DFT results

With r²SCAN, we obtain for Al2AgSc (#123) a DOS(EF) of 0.42 per eV per atom. Calculations on Rh3MgC (#221) with r²SCAN (remark: metallic, and in good metals electrons carry most of the heat) yield a Pugh's ratio B/G of 2.11, a longitudinal sound velocity of 6.39 km s⁻¹, a shear sound velocity of 3.44 km s⁻¹, an average elastic wave velocity vm of 3.84 km s⁻¹, a Debye temperature θD of 485 K and a minimum lattice thermal conductivity κ_min of 1.3 W/mK. Calculations on Ni3Sn2As2 (R-3m) with r²SCAN yield an average Bader volume of Ni of 12.4 Å³, an average Bader volume of Sn of 19.0 Å³ and an average Bader volume of As of 19.9 Å³. Calculations on NiSr2Ba (#63) with r²SCAN+rVV10 yield a Drude plasma energy ħΩ_p of 1.76 eV, an RMS Fermi velocity of 3.11 ×10⁵ m/s, a ρλ of 52.7 ×10⁻¹⁶ Ω m², a lowest plasma frequency ωp of 1.68 eV, a largest principal value of ωp of 1.91 eV and a ρ × λ (best axis) of 48.0 ×10⁻¹⁶ Ω m². With r²SCAN+rVV10, we obtain for Y3AsTe2 (#71) a formation energy of -1.69 eV/atom. With r²SCAN+SOC, we obtain for C18H20N2 (#14) a valence-band spin-splitting energy of 0.00 meV, a spin-splitting parameter α of the valence band of 0.00 eV Å, a spin-splitting energy ΔE (CB) of 0.00 meV and a spin-splitting parameter α of the conduction band of 0.00 eV Å. With r²SCAN+U+rVV10, we obtain for ScCo2KCl8 (#12) a formation energy of -1.65 eV/atom. Calculations on YCl2F (#71) with r²SCAN+rVV10 shifted to the HSE06 gap yield a long-wavelength refractive index of 1.68, an optical permittivity ε_opt of 2.84, a real refractive index (589 nm) of 1.71, a birefringence Δn at long wavelengths of 0.158, a refractive-index anisotropy at 589 nm of 0.172 and an Abbe number of 44. Calculations on ruthenium-99 Mössbauer spectra of Ag2RuLa8 (#12) with r²SCAN yield a Ru IS vs. Ru metal of 0.18 mm/s, a Mössbauer quadrupole coupling of ruthenium of 1.14 mm/s, an electric field gradient Vzz at Ru of 14.7 ×10²¹ V/m² and a ηQ(Ru) of 0.77. With r²SCAN+U+rVV10, we obtain for TlAgFeCl5 (C2/c) a maximum spin moment within an atomic sphere of 3.87 μB. Calculations on lanthanum nickel borocarbide (#139) with r²SCAN yield an elastic tensor component C11 of 279 GPa, an elastic tensor component C12 of 120 GPa, an elastic tensor component C13 of 131 GPa, an elastic tensor component C33 of 244 GPa, an elastic tensor component C44 of 58.0 GPa and an elastic tensor component C66 of 101 GPa. Calculations on RbKIn2Cl8 (I-4) with r²SCAN+rVV10 yield an average Bader volume of Rb of 26.5 Å³, an average Bader volume of K of 21.1 Å³, an average Bader volume of In of 16.1 Å³ and an average Bader volume of Cl of 34.1 Å³. Calculations on TmTlTe2 (#166) with r²SCAN+rVV10 yield a ⟨q_Bader⟩(Tl) of 0.50 e, a ⟨q_Bader⟩(Tm) of 1.79 e and a ⟨q_Bader⟩(Te) of -1.14 e. Calculations on AuLaSi3 (#10) with r²SCAN yield a density of states at the Fermi energy including spin-orbit interaction of 0.23 per eV per atom. With r²SCAN, we obtain for Rb4Cd3F10 (I4/mmm) a ⟨q_Bader⟩(Rb) of 0.91 e, a ⟨q_Bader⟩(Cd) of 1.49 e and a ⟨q_Bader⟩(F) of -0.81 e. Calculations on VFe2Sr3O9 (#164) with r²SCAN+U yield an electric field gradient Vzz at Fe of -1.39 ×10²¹ V/m², a ηQ(Fe) of 0.46, an electric field gradient Vzz at V of 0.60 ×10²¹ V/m², a ηQ(V) of 0.11, a size of the V NMR quadrupolar coupling CQ of 0.758 MHz and a highest zero-field quadrupole resonance frequency of the V nuclei of 0.162 MHz. Calculations on MnCs2Cl4F2 (#139) with HSE06 yield a calculated E_gap of 2.15 eV. Calculations on AuIr3Y2Ge4 (#115) with r²SCAN yield a Drude plasma energy ħΩ_p of 4.25 eV, an RMS Fermi velocity of 5.25 ×10⁵ m/s, a ρλ of 14.7 ×10⁻¹⁶ Ω m², a lowest plasma frequency ωp of 2.15 eV, a largest principal value of ωp of 4.97 eV and a ρ × λ (best axis) of 10.7 ×10⁻¹⁶ Ω m². With r²SCAN, we obtain for SnInAu2Ba (#129) a mean atomic volume of 26.5 Å³ per atom. With HSE06, we obtain for Sr2CrCl6 (P21/c) a size of the largest magnetic moment inside any chromium atomic sphere of 3.43 μB. With r²SCAN, we obtain for Rh4Zr3Mg (#166) a Fermi-level DOS projected onto Zr 4d orbitals (per eV per Zr atom) of 0.72 and a Fermi-level DOS projected onto Rh 4d orbitals (per eV per Rh atom) of 0.68. With r²SCAN, we obtain for TiPS (#71) a reflectance at a wavelength of 450 nm of 49 %, a reflectance at a wavelength of 550 nm of 45 %, a reflectance at a wavelength of 633 nm of 45 % and a reflectance at a wavelength of 650 nm of 45 %. Calculations on ZnPd2Mn (#47) with r²SCAN yield a Fermi-level DOS projected onto Mn 3d orbitals (per eV per Mn atom) of 0.16, a Fermi-level DOS projected onto Pd 4d orbitals (per eV per Pd atom) of 0.075 and a Fermi-level DOS projected onto Zn 3d orbitals (per eV per Zn atom) of 0.005. With r²SCAN, we obtain for trimanganese silicide (#25) a magnetic moment per atom of 0.00 Bohr magnetons per atom. With r²SCAN, we obtain for ZnZrMg2 (#47) a formation energy of -0.08 eV/atom. Calculations on Pt12VSc3 (#123) with r²SCAN yield a mean atomic volume of 15.5 Å³ per atom. Calculations on Ac2GeI2 (P-3m1) with r²SCAN+rVV10 yield an average Bader volume of Ac of 28.3 Å³, an average Bader volume of Ge of 42.0 Å³ and an average Bader volume of I of 53.1 Å³. With r²SCAN+rVV10, we obtain for Rb2HfBr4F2 (C2/m) an electric field gradient Vzz at F of 2.12 ×10²¹ V/m² and a ηQ(F) of 0.51. With r²SCAN, we obtain for AlRaSi5O2N7 (#1) a ⟨q_Bader⟩(Ra) of 1.63 e, a ⟨q_Bader⟩(Al) of 2.53 e, a ⟨q_Bader⟩(Si) of 3.22 e, a ⟨q_Bader⟩(O) of -1.71 e and a ⟨q_Bader⟩(N) of -2.40 e. Calculations on VMg6O8 (#225) with HSE06 yield a size of the largest magnetic moment inside any vanadium atomic sphere of 0.79 μB. With r²SCAN, we obtain for AuRuY2C (#123) an interband imaginary permittivity ε″ at 0.5 eV of 35, an interband imaginary permittivity ε″ at 0.75 eV of 24, an interband imaginary permittivity ε″ at 1 eV of 17, an interband imaginary permittivity ε″ at 1.25 eV of 18, an interband imaginary permittivity ε″ at 1.5 eV of 16 and an interband imaginary permittivity ε″ at 2 eV of 13. Calculations on Zn5Ag7Y (#44) with r²SCAN yield a real relative permittivity (n² − k²) at 633 nm of -18 and an imaginary permittivity ε″ at 633 nm of 13.